DFT-HSE06 run on zinc-blende GaAs in F-43m, Mn on Ga's site, charge 0, spin 2, about C3v symmetry, nucleus: As with 4 Ga at 2.45 to 2.46 Å, 6.2 Å from the atom with the most spin, mean of 3 alike (remark: the isotropic part lacks core polarization; in a test radical the isotropic part was over 25% off the all-electron value) finished: principal ⁷⁵As hyperfine value (smallest in size) = -1.98 MHz, principal ⁷⁵As hyperfine value (middle in size) = 5.75 MHz, principal ⁷⁵As hyperfine value (largest in size) = 5.84 MHz